- ordered Hf0.75Zr0.25O2 in #1: r2SCAN+D3(BJ) (remark: doubtful: it includes the strain energy of another functional's geometry) ΔH_mix relative to HfO2 (P21/c) and ZrO2 (P21/c) 0.457 meV/atom